| Crystal | Symmetry | System | Theory | Remark | Result |
|---|---|---|---|---|---|
| SiO2-on-Si3N4 structure | - | Si atom (bonded to 3 N at 1.82 to 1.93 Å; 5.5 Å from the defect's centre; 2.1 Å into the amorphous Si3N4 from the interface) at a Si dangling bond (backed by three N) with Al in place of the Si (charge -3; spin moment 1 μB; 2.1 Å into the amorphous Si3N4 from the interface) in a stack | HSE06 ΔSCF | atoms' shifts narrowly missed their lab check; one small model of the interface; the mean of any spin-split line; the frozen core made Si's shifts 12% too large in test molecules | Si 2p binding energy shift with respect to the same atom without the defect -4.09 eV |
| amorphous In-Ga-Zn oxide (In:Ga:Zn = 1:3:6) | - | Zn atom (with a share of the trapped electrons; neighbours O at 1.93, 2.06 and 2.09 Å; nearest metal Ga at 2.47 Å; 1.67 Å from the defect) at an O vacancy holding one H (charge -1; as H on metal; the missing O was bonded to 1 Ga and 3 Zn; nearest metals Zn at 1.7 Å, Ga at 1.8 Å, Zn at 2.1 Å, Zn at 2.1 Å and Ga at 3.4 Å) | LAK ΔSCF on r2SCAN geometries | not checked against measurements; a learned potential made the glass; it may ionize in a larger cell; metals trap two of the electrons, and in HSE06 such forms are almost never as stable as charge +1; without the cell's charged background, about 0.2 eV higher per unit of positive charge | EB(Zn 2p) − ⟨EB(Zn 2p, defect-free film)⟩ -0.28 eV |
| aqueous [Au(C3H2O4)2]⁻ | - | square planar, singlet, ligand bound by 4 carboxyl O; ligand, in any protonation state: malonate | ωB97M-V/SMD//B3LYP-D4 with no outer waters | - | IAO charge on Au 1.49 e; mean intrinsic atomic orbital charge per malonate ligand -1.25 e |
| amorphous In-Ga-Zn-O (In:Ga:Zn = 4:2:3) | - | O atom (neighbours Ga at 1.86 Å (which has 4 O), Ga at 1.88 Å (5 O), Zn at 2.04 Å (5 O), Ga at 2.31 Å (5 O)), quenched sample no. 6, free of defects, convolved with a 1 eV broadening function, energies calibrated on the observed peak of ZnO | r2SCAN with a full core hole | not checked against measurements; a learned potential made the glass | O K-edge absorption cross section at the 1st of 2 peaks 1.30 Mb; O K-edge absorption cross section at the 2nd of 2 peaks 0.83 Mb |
| amorphous In-Ga-Zn oxide (In:Ga:Zn = 2:1:3) | - | Zn atom (bonded to 4 O at 1.92 to 2.05 Å), defect-free, quenched sample 6 | HSE06 on r2SCAN geometries | such values missed their lab check; a learned potential made the glass | ⁶⁷Zn C_Q 15.4 MHz |
| monoclinic HfO2 | P21/c | Al on Hf's site next to Si on Hf's site, in its lowest form at each charge | HSE06 hybrid DFT | not checked against measurements | V_rel (q = -1, EF = VBM) -4.8 Å³; trace of the relaxation volume tensor for q = -1, EF at the CBM -4.8 Å³; linear strain dependence of the formation energy under in-plane biaxial tension on (001), defect charge -1, Fermi level pinned at the valence band edge 284 meV/%; strain derivative of the defect formation energy under uniaxial tension along [100], charge state -1, Fermi level at the VBM 77 meV/% |
| wurtzite AlN | P63mc | Zn on Al's site next to interstitial H, charge +1, spin 1/2, about Cs symmetry, nucleus: Al with 4 N at 1.87 to 1.90 Å, 1.9 Å from the atom with the most spin, mean of 2 alike | HSE06 hybrid DFT | the isotropic part lacks core polarization | smallest-magnitude principal value of the ²⁷Al hyperfine tensor -21.3 MHz; aluminum-27 A-tensor principal value ranked second by magnitude -23.6 MHz; principal ²⁷Al hyperfine coupling of largest magnitude -24.2 MHz |
| amorphous InGaO_x (In/Ga = 1/2) | - | Ga atom (neighbours O at 1.80, 1.82, 1.90 and 1.99 Å; nearest metal Ga at 2.97 Å; 2.1 Å from the defect) at an O vacancy (charge +2; the missing O was bonded to 1 In and 2 Ga; nearest metals Ga at 2.1 Å, Ga at 2.2 Å, In at 2.9 Å, In at 3.3 Å and Ga at 3.4 Å) | LAK ΔSCF on r2SCAN geometries | not checked against measurements; a learned potential made the glass; without the cell's charged background, about 0.2 eV higher per unit of positive charge | EB(Ga 2p) − ⟨EB(Ga 2p, defect-free film)⟩ 0.35 eV |
| reaction [Sc(C6H4O2)(H2O)4]⁺(aq) ⇌ [Sc(C6H4O2)(OH)(H2O)3](aq) + H⁺(aq) | - | ligand, in any protonation state: catecholate | ωB97M-V/SMD//B3LYP-D4 with no outer waters and a literature proton hydration energy | this method missed its lab check; the method's mean absolute error on like measurements is 4.1 log units | pK_a at 25 °C 4.4; ΔG° of reaction at 25 °C 24.9 kJ/mol |
| amorphous GaZnO_x (Ga/Zn = 1/2) | - | O atom (bonded to 1 Ga and 3 Zn; 3.42 Å from the defect) at an O vacancy with one H 4.0 Å away (charge -1; as H on metal; the missing O was bonded to 1 Ga and 2 Zn; the metals nearest to the vacant site are Zn at 1.4 Å, Zn at 1.7 Å, Ga at 2.1 Å, Ga at 3.1 Å and Zn at 3.2 Å) | r2SCAN meta-GGA | such values missed their lab check; a learned potential made the glass; metals trap two of the electrons, and in HSE06 such forms are almost never as stable as charge +1 | ¹⁷O quadrupole coupling C_Q (eQV_zz/h) -3.81 MHz; asymmetry parameter of the nuclear quadrupole interaction 0.48 |
| a Ga vacancy near the interface of Al2O3 on In0.5Ga0.5As(110) | - | 1.0 Å into the In0.5Ga0.5As from interface 1, the upper (110) face of In0.5Ga0.5As against Al2O3, at a site bonded to 3 As + 1 O, Fermi level at the VBM of In0.5Ga0.5As, against α-Ga | HSE06 hybrid DFT | one site in one model; includes a wider rearrangement of the stack; a hybrid's energy for a metal is a doubtful reference; not checked against measurements | E_f (q = 0) 2.26 eV; E_f (q = -3) 4.08 eV |
| zincblende SiGe | - | Ir_Si, an ordered alloy, charge 0, spin 1/2, about C3v symmetry, nucleus: Ir with 4 Ge at 2.38 to 2.39 Å, part of the defect and with the most spin | PBEsol on HSE06 geometries | transition-metal guests' couplings missed their lab check; much of the isotropic part may be the PAW potential's error; the PAW potential made test molecules' isotropic parts too large; the orbital term is left out, and may be large; the isotropic part lacks core polarization | isotropic ¹⁹³Ir hyperfine coupling a 0.08 MHz |
| Si-doped cubic BN (F-43m) with 1.56% of the N sites substituted (1.3×10²¹ cm⁻³) | - | without spin-orbit coupling, r2SCAN cell size and shape kept as before doping, periodically spaced neutral dopants, local point group 3m | LAK on r2SCAN geometries | not checked against measurements; another form is close in energy, and other methods may prefer it | theoretical band center of the lowest spin-majority impurity band in the band gap, measured from the valence band maximum 1.25 eV; theoretical EIB,bottom − EV for the lowest majority-spin impurity band in the gap 1.00 eV; theoretical majority-spin lowest impurity band in the gap, top above the valence band maximum 1.54 eV; occupancy of the lowest majority-spin impurity band in the band gap 100 %; Si weight of the lowest majority-spin impurity band in the band gap 24 %; Si neighbor projection of the lowest majority-spin in-gap impurity band 31 % |
| Ta-vacancy diffusion along the (11-21) twin boundary in WC-type TaN | - | - | DFT (PBEsol) | not checked against measurements | migration barrier along [1-100] 2.47 eV; migration barrier along [11-2-6] 2.47 eV; minimum migration barrier over directions, relative to the bulk value 0.60 eV; migration barrier in the easiest direction minus the bulk's, plus the segregation energy -0.43 eV |
| fluorinated wurtzite ZnO(10-10), with 11.9 F per nm² | - | ligand transfer F* + CH3OH → OCH3* + HF, which hands OCH3 to a top Zn atom (originally bonded to 4 F and 1 O), 1.34 nm² cell | transition-state theory on ωB97M-V//r2SCAN+rVV10 | r2SCAN+rVV10 missed its lab check on barriers; a higher saddle may lie on the way; the products lie above the transition state; the surface is metastable, as it has a lower form | base-10 logarithm of the forward rate per unoccupied site in s⁻¹, from the gas at 1 Torr, 250 °C 4.8; base-10 logarithm of the forward rate per unoccupied site in s⁻¹, from the gas at 1 Torr, 350 °C 4.4; log10(k/s⁻¹) from the adsorbed state at 150 °C 6.8; log10(k/s⁻¹) from the adsorbed state at 250 °C 8.2; log10(k/s⁻¹) from the adsorbed state at 350 °C 9.1 |
| single P atom adsorbed on clean RuAl(110) | - | - | rev-vdW-DF2 | - | adatom–Ru bond length (shortest) at the lowest-barrier diffusion transition state 2.21 Å; transition-state height above the clean surface's topmost atom, for the lowest-barrier hop 1.77 Å; Bader charge at the saddle point for the most favorable hop -0.63 e; magnitude of the adatom's Hirshfeld magnetic moment (spin only) at the easiest hop's transition state 0.00 Bohr magnetons |
| reaction ScCp2Cl* → Sc(cyclo[CCHCHCHCH])CpCl* + H* on Sc/Si-terminated ScSi(010) (axes c < a < b) | - | - | r2SCAN+rVV10//rev-vdW-DF2 | the same calculation in rev-vdW-DF2 missed its lab check | activation energy from the adsorbed reactant 0.66 eV; transition-state energy relative to the gas-phase reactant -1.89 eV |
| the aqueous cleavage of the Si-O bond of Si(OH)3-OSi(NH2)3 (a cluster model of silicon oxynitride) by HF with H3O⁺ | - | 3 further explicit waters, etchant at 1 mol/L, its parts already together, an alternative to the lowest path found, associative path | ωB97M-V/SMD//B3LYP-D4 | this method missed its lab check | overall free-energy barrier ΔG‡ (25 °C, largest climb from the reactants or any earlier minimum) 29.8 kJ/mol |
| (2×1) phase of H-covered Ge(001) | - | neutral Bi atom on Ge's site, 1.28 nm² supercell | RPBE//r2SCAN+rVV10 | r2SCAN+rVV10 missed its lab check; a structure isn't fully relaxed | E_seg, 9th → 2nd layer (negative if favorable) -0.21 eV |
| iron (Fe) | #229 | (123)[-1-11] shear loading, all other σij = 0 | r2SCAN meta-GGA | not checked against measurements; functionals differ widely for this metal | engineering shear strain γ at the ideal shear strength 18.8 % |
| intermediate in the aqueous cleavage of the Si-O bond of Si(OH)3-OSi(NH2)3 (a cluster model of silicon oxynitride) by OH⁻ | - | 3 further explicit waters, etchant at 1 mol/L, associative path; at this point: adduct | ωB97M-V/SMD//B3LYP-D4 | - | Wiberg bond index of the Si–O bond to the leaving group 0.49; central Si atomic charge (IAO) 1.85 e; q_IAO(leaving O) -1.01 e |
| reaction 2 NiCp(NO)(g) + 3/2 [AlCl3]2(g) + 15/2 H2(g) → Ni2Al3(s) + 2 CpH(g) + N2(g) + 9 HCl(g) + 2 H2O(g) | - | - | ωB97M-V with measured sublimation enthalpies and rev-vdW-DF2's formation energy of the solid | this method missed its lab check | reaction enthalpy at 298 K 0.37 eV |
| GaAs | F-43m | interstitial Ni at the As core of the perfect 60° dislocation, Burgers vector 1/2⟨110⟩, line along ⟨110⟩, glide plane (111), core structure: glide set, with a 5/7 ring and a single period, one defect per 16.0 Å of line | r2SCAN meta-GGA | this method missed its lab check in Si | defect–dislocation binding energy for q = 0, positive for attraction 1.22 eV; defect–dislocation binding energy for q = +1, positive for attraction 1.31 eV |
| superlattice of alternating (111) layers of perovskite BaTiO3 and BaZrO3 | - | 3/1 cation-layer stacking, stress-free | r2SCAN+rVV10 | not checked against measurements | ΔE vs. 0.75 BaTiO3 (perovskite) + 0.25 BaZrO3 (perovskite) 17.4 meV per formula unit |
| bare Co(0001) substrate | - | ordered monolayer of the carboxylic acid C8H8O2 (R-COOH → RCOO* + ½ H2, R = benzyl), 3.17 molecules/nm², 1 per cell | r2SCAN+rVV10 on rev-vdW-DF2 geometries | this kind of calculation missed its lab check; such changes were mostly too negative | work-function modification Δϕ due to the coating -1.25 eV |
| melt-quenched amorphous InGaZnO4 (quench rate 3 K/ps) | - | O atom (neighbours Ga at 1.85 Å (which has 5 O), Zn at 2.15 Å (4 O), In at 2.23 Å (6 O), In at 2.25 Å (5 O); 2.44 Å from the defect) at an O vacancy (charge +2; the missing O was bonded to 2 In and 1 Ga; nearest metals Ga at 2.3 Å, In at 2.5 Å, Zn at 2.6 Å, In at 2.9 Å and Zn at 3.2 Å) | LAK with a full core hole on r2SCAN geometries | such values missed their lab check; a learned potential made the glass; includes a lasting rearrangement of the glass | shift in the O K-edge absorption threshold with respect to the same atom without the defect 0.29 eV; O K-edge XAS centroid shift vs. the same atom in the defect-free structure 0.00 eV |
| zinc-blende AlAs | F-43m | Cr on Al's site, in its lowest form at each charge | r2SCAN meta-GGA | not checked against measurements | ε(-/0) − Ev 1.06 eV; dε(0/-1)/dP, referenced to the VBM 18 meV/GPa; d(EC − ET)/dp, 0/-1 level -38 meV/GPa |
| β-silicon nitride | - | nearest-neighbor C_Si–Ti_Si pair, M_tot = 1 μ_B at q = +1, M_tot = 0 μ_B at q = 0, metastable state at q = +1 | HSE06 hybrid DFT | - | ε(0/+) − Ev 0.09 eV; Ec − ε(0/+) 5.67 eV |
| vapor-phase ligand metathesis of MoO2Br2 with TiCl4 giving MoO2BrCl and TiBrCl3 | - | - | PBE0-D3(BJ)//ωB97X-D3(BJ) | not checked against measurements; a lower saddle may exist | enthalpy of the singlet transition state for step 1 of 2 relative to the separated reactants at 298 K 25.0 kJ/mol |
| the gas-phase protolysis TiH3Cl + H2 → TiH4 + HCl | - | - | CCSD(T)//ωB97X-D3(BJ) | the same calculation in ωB97M-V missed its lab check on transition metals' reaction enthalpies | enthalpy of reaction at 298 K 210.2 kJ/mol |
| InGaZnO4:Br (R3m, 2.78% substitution on the O site, [Br] = 1.4×10²¹ cm⁻³) | - | Ga–Zn layer-segregated crystal, periodically repeated neutral dopant, mirror-only (m) site next to 1 Ga and 3 Zn, fixed undoped r2SCAN cell, no spin–orbit coupling | TASK on r2SCAN geometries | the same calculation in HSE06 missed its lab check | theoretical carrier-induced bandgap shift at matched electron density (undoped host, uniform neutralising background) -0.034 eV; absorption-edge upshift ΔE (undoped host + jellium, same electron concentration n) 1.243 eV; electron optical effective mass (undoped host, same electron concentration, jellium background) 0.473 m0; Drude plasma frequency of the pristine host with the same electron concentration and a uniform compensating background 1.99 eV |
| gas-phase dissociation Se(NH2)(OtBu) → Se(OtBu) + NH2 | - | - | CCSD(T)//ωB97X-D3(BJ) | not checked against measurements | BDE(0 K) 2.56 eV |